Calculated properties

reaction Si2Cl6* → SiCl2SiCl3* + Cl* on Si-terminated PtSi(011) (axes b < a < c) precovered with 3.8 PF3 per nm², simulation cell of 1.58 nm² in the surface plane by harmonic transition-state theory on RPBE//rev-vdW-DF2 (remark: the layer has a lower arrangement that the search missed; the surface itself rearranges; DFT didn't follow the whole path; may be too fast, as any rise to the separated fragments isn't counted; the reactant is unbound in this method, so this means little) → log₁₀ of the forward rate constant kf (s⁻¹) at 200 °C -18.0, log₁₀ of the forward rate constant kf (s⁻¹) at 300 °C -12.9, log₁₀ of the forward rate constant kf (s⁻¹) at 400 °C -9.3
elementary step Ti(CH3)2* + H* → Ti(CH3)* + CH4* on Si/Ti-terminated Ti5Si3(0001) by harmonic transition-state theory on r2SCAN+rVV10//rev-vdW-DF2 (remark: the same calculation in rev-vdW-DF2 missed its lab check on barriers; run without spin, with rev-vdW-DF2's change with spin added; the program warned about an electronic state; only an estimate, as no saddle converged) → log10 of the forward rate constant in site⁻¹ s⁻¹ at 200 °C and unit coverages -8.5, log10 of the forward rate constant in site⁻¹ s⁻¹ at 300 °C and unit coverages -4.6, log10 of the forward rate constant in site⁻¹ s⁻¹ at 400 °C and unit coverages -1.9, lg(k_rev/s⁻¹) at 300 °C, site-normalised, unit coverages 7.3
RuCl4* + Al* → RuCl3* + AlCl* at the Al-terminated (100) facet of RuAl with 14.9 Al per nm² already preadsorbed, simulation cell of 1.07 nm² in the surface plane by harmonic transition-state theory on rev-vdW-DF2 (remark: this method missed its lab check on clean surfaces' barriers; an adsorbed state may be short-lived; the layer is metastable; the barrier may be too low, as DFT didn't follow the whole path; only an estimate, as no saddle converged; may be too fast, as any rise to the separated fragments isn't counted; further bonds break past the saddle) → log10 of the forward rate constant in site⁻¹ s⁻¹ at 200 °C and unit coverages 5.5, log10 of the forward rate constant in site⁻¹ s⁻¹ at 300 °C and unit coverages 6.8, log10 of the forward rate constant in site⁻¹ s⁻¹ at 400 °C and unit coverages 7.8
the reaction CF2C(O)CHC(CF3)O* → CF3C(O)CHC(CF)O* + F* on Al/Cu-terminated θ-CuAl2(101) by harmonic transition-state theory on optB88-vdW//rev-vdW-DF2 (remark: the same calculation in rev-vdW-DF2 missed its lab check on barriers; the saddle has no imaginary mode on a rigid slab) → log₁₀ of the forward rate constant kf (s⁻¹) at 200 °C 10.0, log₁₀ of the forward rate constant kf (s⁻¹) at 300 °C 10.3, log₁₀ of the forward rate constant kf (s⁻¹) at 400 °C 10.5, lg(k_rev/s⁻¹) at 300 °C, site-normalised, unit coverages -10.4
the reaction SiH2Cl2* → SiHCl2* + H* on Si-terminated NbSi2(10-12) precovered with 7.8 CH3 per nm², 1.53 nm² cell by harmonic transition-state theory on r2SCAN+rVV10//rev-vdW-DF2 (remark: the same calculation in rev-vdW-DF2 missed its lab check on clean surfaces' barriers; the surface itself rearranges; it may split as it lands; the layer rearranges into a higher form than its reference, and a lower one may exist; may include a further rebuilding of the surface; the barrier may be far too high, as the top wasn't joined to the reactant; no saddle, as the path falls straight to the products) → log₁₀ of the forward rate constant kf (s⁻¹) at 200 °C 3.5, log₁₀ of the forward rate constant kf (s⁻¹) at 300 °C 4.7, log₁₀ of the forward rate constant kf (s⁻¹) at 400 °C 5.6
reaction Rh(CH2CHCH2)(CO)2* + O* → Rh(CH2CHCH2)(CO)* + CO2* on Rh(111) precovered with 7.9 O per nm², simulation cell of 1.01 nm² in the surface plane by harmonic transition-state theory on r2SCAN+rVV10//rev-vdW-DF2 (remark: the same calculation in rev-vdW-DF2 missed its lab check on clean surfaces' barriers; the layer rearranges into a higher form than its reference, and a lower one may exist; the search may have missed a lower arrangement of the layer; the slab's lower magnetic state isn't used; may be too fast, as any rise to the separated fragments isn't counted) → log10 of the forward rate constant in site⁻¹ s⁻¹ at 200 °C and unit coverages -2.5, log10 of the forward rate constant in site⁻¹ s⁻¹ at 300 °C and unit coverages 0.2, log10 of the forward rate constant in site⁻¹ s⁻¹ at 400 °C and unit coverages 2.1
the reaction MoO2Br2* → MoOBr2* + O* on Mo(110) precovered with 23.2 B per nm², 1.12 nm² cell by harmonic transition-state theory on rev-vdW-DF2 (remark: this method missed its lab check on clean surfaces' barriers; a ligand has nearly left the adsorbed molecule; may be too fast, as any rise to the separated fragments isn't counted) → log₁₀ of the forward rate constant kf (s⁻¹) at 200 °C 9.4, log₁₀ of the forward rate constant kf (s⁻¹) at 300 °C 10.0, log₁₀ of the forward rate constant kf (s⁻¹) at 400 °C 10.4
SiH3OC(CH3)(CHC(CH3)(O))* → acac* + SiH3* on Pt(111), acac: acetylacetonate by harmonic transition-state theory on rev-vdW-DF2 (remark: this method missed its lab check on barriers; a lower, chelated state may have been missed; the path may rise further; it probably has a faster way to split; only an estimate, as no saddle converged; further bonds break past the saddle) → log₁₀ of the forward rate constant kf (s⁻¹) at 200 °C 12.1, log₁₀ of the forward rate constant kf (s⁻¹) at 300 °C 12.2, log₁₀ of the forward rate constant kf (s⁻¹) at 400 °C 12.2
reaction MoO2Br2* + Si* → MoO2Br* + SiBr* on Si-terminated Mo3Si(110) precovered with 11.8 O per nm², simulation cell of 1.35 nm² in the surface plane by harmonic transition-state theory on rev-vdW-DF2 (remark: this method missed its lab check on clean surfaces' barriers; the surface itself rearranges; the layer rearranges into a higher form than its reference, and a lower one may exist; the layer has a lower arrangement that the search missed; the barrier may be too low, as DFT didn't follow the whole path; DFT didn't follow the whole path) → log10 of the forward rate constant in site⁻¹ s⁻¹ at 200 °C and unit coverages -6.4, log10 of the forward rate constant in site⁻¹ s⁻¹ at 300 °C and unit coverages -3.0, log10 of the forward rate constant in site⁻¹ s⁻¹ at 400 °C and unit coverages -0.5
SiH2I2* → SiHI2* + H* on I-precovered Co/Si-terminated CoSi(100) (5.1 I/nm²), simulation cell of 1.17 nm² in the surface plane by harmonic transition-state theory on rev-vdW-DF2 (remark: this method missed its lab check on clean surfaces' barriers; it may split as it lands; the layer rearranges into a higher form than its reference, and a lower one may exist; the search may have missed a lower arrangement of the layer) → log₁₀ of the forward rate constant kf (s⁻¹) at 200 °C 10.0, log₁₀ of the forward rate constant kf (s⁻¹) at 300 °C 10.5, log₁₀ of the forward rate constant kf (s⁻¹) at 400 °C 10.8
CH3CH2I* dissociation into CH3CHI* + H* on the Ir(111) surface at an acac coverage of 3.1 nm⁻², 1.61 nm² cell, acac: acetylacetonate by harmonic transition-state theory on rev-vdW-DF2 (remark: this method missed its lab check on clean surfaces' barriers; the layer has a lower arrangement that the search missed; the layer rearranges into a higher form than its reference, and a lower one may exist; the search may have missed a lower arrangement of the layer) → log₁₀ of the forward rate constant kf (s⁻¹) at 200 °C -8.6, log₁₀ of the forward rate constant kf (s⁻¹) at 300 °C -5.1, log₁₀ of the forward rate constant kf (s⁻¹) at 400 °C -2.6, decadic logarithm of the reactive sticking coefficient at 300 °C in the absence of blocking by the layer -18.6
*CCHNH2 → *CCHNH + *H on the Co/Si-terminated CoSi2(110) facet by harmonic transition-state theory on rev-vdW-DF2 (remark: this method missed its lab check on barriers) → log₁₀ of the forward rate constant kf (s⁻¹) at 200 °C 2.5, log₁₀ of the forward rate constant kf (s⁻¹) at 300 °C 4.1, log₁₀ of the forward rate constant kf (s⁻¹) at 400 °C 5.2, lg(k_rev/s⁻¹) at 300 °C, site-normalised, unit coverages 2.5
H2O* → OH* + H* on Ru(0001) precovered with 2.0 CH2CHCHCH2/nm², simulation cell of 1.02 nm² in the surface plane by harmonic transition-state theory on optB88-vdW//rev-vdW-DF2 (remark: the same calculation in rev-vdW-DF2 missed its lab check on clean surfaces' barriers) → log₁₀ of the forward rate constant kf (s⁻¹) at 200 °C 7.4, log₁₀ of the forward rate constant kf (s⁻¹) at 300 °C 8.2, log₁₀ of the forward rate constant kf (s⁻¹) at 400 °C 8.9, lg(k_rev/s⁻¹) at 300 °C, site-normalised, unit coverages 3.3
SiIN(CH3)2* dissociation to SiN(CH3)2* and I* on C54-phase TiSi2(131) with mixed Si/Ti termination (indexed with a < b < c) by harmonic transition-state theory on rev-vdW-DF2 (remark: this method missed its lab check on barriers; a bond is so stretched that an adsorbate may be little more than its pieces) → log₁₀ of the forward rate constant kf (s⁻¹) at 200 °C 8.8, log₁₀ of the forward rate constant kf (s⁻¹) at 300 °C 9.5, log₁₀ of the forward rate constant kf (s⁻¹) at 400 °C 10.0
reaction AlH3(N(CH3)3)* → AlH3* + N(CH3)3* on Al/Ir-terminated IrAl(110) precovered with 3.9 Al per nm², simulation cell of 1.02 nm² in the surface plane by harmonic transition-state theory on RPBE//rev-vdW-DF2 (remark: the surface itself rearranges; the barrier may be far too high, as the path may not begin at the reactant's lowest pose; only an estimate, as no saddle converged; may be too fast, as any rise to the separated fragments isn't counted) → log₁₀ of the forward rate constant kf (s⁻¹) at 200 °C 9.4, log₁₀ of the forward rate constant kf (s⁻¹) at 300 °C 10.3, log₁₀ of the forward rate constant kf (s⁻¹) at 400 °C 10.9
reaction RhCl(CO)2* + Al* → Rh(CO)2* + AlCl* on Al/Rh-terminated RhAl(110) precovered with 15.8 Al per nm², simulation cell of 1.01 nm² in the surface plane by harmonic transition-state theory on optB88-vdW//rev-vdW-DF2 (remark: the same calculation in rev-vdW-DF2 missed its lab check on clean surfaces' barriers; the surface itself rearranges; a bond is so stretched that an adsorbate may be little more than its pieces; an adsorbed state may be short-lived; it may split as it lands; no saddle, as the path falls straight to the products; may be too fast, as any rise to the separated fragments isn't counted) → log10 of the forward rate constant in site⁻¹ s⁻¹ at 200 °C and unit coverages 13.0, log10 of the forward rate constant in site⁻¹ s⁻¹ at 300 °C and unit coverages 13.1, log10 of the forward rate constant in site⁻¹ s⁻¹ at 400 °C and unit coverages 13.1
reaction Mo((CH3)3CN)(N(CH3)2)2* → Mo((CH3)3CN)(N(CH3)2)* + N(CH3)2* on Mo/Si-terminated tetragonal MoSi2(110) by harmonic transition-state theory on optB88-vdW//rev-vdW-DF2 (remark: the same calculation in rev-vdW-DF2 missed its lab check on barriers) → log₁₀ of the forward rate constant kf (s⁻¹) at 200 °C 7.4, log₁₀ of the forward rate constant kf (s⁻¹) at 300 °C 8.5, log₁₀ of the forward rate constant kf (s⁻¹) at 400 °C 9.2, lg(k_rev/s⁻¹) at 300 °C, site-normalised, unit coverages 5.8
reaction Sc(cyclo[C(CH2)CHCHCHCH])(MeCp)2* → Sc(MeCp)2* + cyclo[C(CH2)CHCHCHCH]* on Sc/Si-terminated ScSi(010) (axes c < a < b) by harmonic transition-state theory on rev-vdW-DF2 (remark: this method missed its lab check on barriers; an adsorbate's ring lies on the surface, and has nearly left its metal) → log₁₀ of the forward rate constant kf (s⁻¹) at 200 °C 9.4, log₁₀ of the forward rate constant kf (s⁻¹) at 300 °C 10.2, log₁₀ of the forward rate constant kf (s⁻¹) at 400 °C 10.7
reaction Cu(cyclo[CCHCHCHCH])(P(CH3)3)* → Cu(P(CH3)3)* + cyclo[CCHCHCHCH]* on Al/Cu-terminated η2-CuAl(001) (axes b < c < a) by harmonic transition-state theory on RPBE//rev-vdW-DF2 → log₁₀ of the forward rate constant kf (s⁻¹) at 200 °C 5.2, log₁₀ of the forward rate constant kf (s⁻¹) at 300 °C 6.5, log₁₀ of the forward rate constant kf (s⁻¹) at 400 °C 7.5, lg(k_rev/s⁻¹) at 300 °C, site-normalised, unit coverages 3.6
reaction Al(N(CH3)2)3* → Al(N(CH3)2)2* + N(CH3)2* on Al/Ni-terminated NiAl(110) precovered with 3.0 (EtCp) per nm², simulation cell of 1.64 nm² in the surface plane by harmonic transition-state theory on r2SCAN+rVV10//rev-vdW-DF2 (remark: the same calculation in rev-vdW-DF2 missed its lab check on clean surfaces' barriers; it may split as it lands; the layer rearranges into a higher form than its reference, and a lower one may exist; may be too fast, as any rise to the separated fragments isn't counted) → log₁₀ of the forward rate constant kf (s⁻¹) at 200 °C -11.2, log₁₀ of the forward rate constant kf (s⁻¹) at 300 °C -7.7, log₁₀ of the forward rate constant kf (s⁻¹) at 400 °C -5.2
elementary step CH3NC(CH3)NCH2* + * → CH3CNCH3* + CH2N* on Al-terminated Ni2Al3(10-11) by harmonic transition-state theory on optB88-vdW//rev-vdW-DF2 (remark: the same calculation in rev-vdW-DF2 missed its lab check on barriers; a much lower path may exist) → log₁₀ of the forward rate constant kf (s⁻¹) at 200 °C -0.1, log₁₀ of the forward rate constant kf (s⁻¹) at 300 °C 2.1, log₁₀ of the forward rate constant kf (s⁻¹) at 400 °C 3.7, lg(k_rev/s⁻¹) at 300 °C, site-normalised, unit coverages -1.5, log10 of the reaction probability per incident gas molecule at 300 °C 0.0
reaction Hf(N(CH3)2)3(Cp)* → Hf(CH3NCH2)(N(CH3)2)2(Cp)* + H* on Hf/N-terminated HfN(100) by harmonic transition-state theory on r2SCAN+rVV10//rev-vdW-DF2 (remark: the same calculation in rev-vdW-DF2 missed its lab check on barriers) → log₁₀ of the forward rate constant kf (s⁻¹) at 200 °C 2.5, log₁₀ of the forward rate constant kf (s⁻¹) at 300 °C 4.3, log₁₀ of the forward rate constant kf (s⁻¹) at 400 °C 5.6, lg(k_rev/s⁻¹) at 300 °C, site-normalised, unit coverages -8.1, log10 of the reaction probability per incident gas molecule at 300 °C 0.0
the reaction SiH3N(CH3)2* → SiH2N(CH3)2* + H* on Ni/Si-terminated NiSi(111) precovered with 1.9 acac per nm², 1.54 nm² cell, acac: acetylacetonate by harmonic transition-state theory on rev-vdW-DF2 (remark: this method missed its lab check on clean surfaces' barriers; an adsorbed state may be short-lived; the saddle has no imaginary mode on a rigid slab; may be too fast, as any rise to the separated fragments isn't counted) → log₁₀ of the forward rate constant kf (s⁻¹) at 200 °C 8.9, log₁₀ of the forward rate constant kf (s⁻¹) at 300 °C 9.5, log₁₀ of the forward rate constant kf (s⁻¹) at 400 °C 9.9
elementary step SiH2I2* → SiH2I* + I* on Si-terminated WSi2(112) (tetragonal phase) at an initial I* coverage of 5.6 nm⁻², simulation cell of 1.24 nm² in the surface plane by harmonic transition-state theory on r2SCAN+rVV10//rev-vdW-DF2 (remark: the same calculation in rev-vdW-DF2 missed its lab check on clean surfaces' barriers; the surface itself rearranges; the layer has a lower arrangement that the search missed; the layer rearranges into a higher form than its reference, and a lower one may exist; may include a further rebuilding of the surface) → log₁₀ of the forward rate constant kf (s⁻¹) at 200 °C -5.7, log₁₀ of the forward rate constant kf (s⁻¹) at 300 °C -2.6, log₁₀ of the forward rate constant kf (s⁻¹) at 400 °C -0.4
surface decomposition of MoO(OH)Br2* to MoO2Br2* + H* on the Si termination of Mo5Si3(110) by harmonic transition-state theory on rev-vdW-DF2 (remark: this method missed its lab check on barriers; the barrier may be too low, as DFT didn't follow the whole path) → log₁₀ of the forward rate constant kf (s⁻¹) at 200 °C 0.5, log₁₀ of the forward rate constant kf (s⁻¹) at 300 °C 2.7, log₁₀ of the forward rate constant kf (s⁻¹) at 400 °C 4.2, lg(k_rev/s⁻¹) at 300 °C, site-normalised, unit coverages 3.4
reaction Si(CH3)3(OCH(CH2N(CH3)2)(CH3))* → dmap* + Si(CH3)3* on Ni(111), dmap: 1-dimethylamino-2-propoxide by harmonic transition-state theory on r2SCAN+rVV10//rev-vdW-DF2 (remark: the same calculation in rev-vdW-DF2 missed its lab check on barriers) → log₁₀ of the forward rate constant kf (s⁻¹) at 200 °C -0.8, log₁₀ of the forward rate constant kf (s⁻¹) at 300 °C 1.3, log₁₀ of the forward rate constant kf (s⁻¹) at 400 °C 2.8, lg(k_rev/s⁻¹) at 300 °C, site-normalised, unit coverages -2.4, log10 of the reaction probability per incident gas molecule at 300 °C -2.9
AlH(CH3)2* → Al(CH3)2* + H* on Br-precovered Al/Sc-terminated Al3Sc(111) (8.6 Br/nm²), simulation cell of 1.16 nm² in the surface plane by harmonic transition-state theory on r2SCAN+rVV10//rev-vdW-DF2 (remark: the same calculation in rev-vdW-DF2 missed its lab check on clean surfaces' barriers; the saddle has no imaginary mode on a rigid slab) → log₁₀ of the forward rate constant kf (s⁻¹) at 200 °C 12.6, log₁₀ of the forward rate constant kf (s⁻¹) at 300 °C 12.6, log₁₀ of the forward rate constant kf (s⁻¹) at 400 °C 12.6
reaction Al(CH3)* + H* → Al* + CH4* on Al-terminated D023-ZrAl3(110) by harmonic transition-state theory on RPBE//rev-vdW-DF2 → log10 of the forward rate constant in site⁻¹ s⁻¹ at 200 °C and unit coverages -7.4, log10 of the forward rate constant in site⁻¹ s⁻¹ at 300 °C and unit coverages -3.8, log10 of the forward rate constant in site⁻¹ s⁻¹ at 400 °C and unit coverages -1.3, lg(k_rev/s⁻¹) at 300 °C, site-normalised, unit coverages -6.0
cyclo[C(CH3)(SiI3)CHCHCHCH]* → cyclo[C(CH3)(SiI2)CHCHCHCH]* + I* over Si-terminated HfSi(210) in the b < c < a axis setting by harmonic transition-state theory on rev-vdW-DF2 (remark: this method missed its lab check on barriers; an adsorbate has partly split; the barrier may be too low, as DFT didn't follow the whole path; it probably has a faster way to split) → log₁₀ of the forward rate constant kf (s⁻¹) at 200 °C 12.0, log₁₀ of the forward rate constant kf (s⁻¹) at 300 °C 12.0, log₁₀ of the forward rate constant kf (s⁻¹) at 400 °C 12.1
reaction Co(tmeda)Cl2* → Co(tmeda)Cl* + Cl* on Co(0001), tmeda: tetramethylethylenediamine by harmonic transition-state theory on r2SCAN+rVV10//rev-vdW-DF2 (remark: the same calculation in rev-vdW-DF2 missed its lab check on barriers; a bond is so stretched that an adsorbate may be little more than its pieces; the path may not begin at the reactant's pose; it probably has a faster way to split; no saddle was found on the path; further bonds break past the saddle) → log₁₀ of the forward rate constant kf (s⁻¹) at 200 °C 11.2, log₁₀ of the forward rate constant kf (s⁻¹) at 300 °C 11.7, log₁₀ of the forward rate constant kf (s⁻¹) at 400 °C 12.0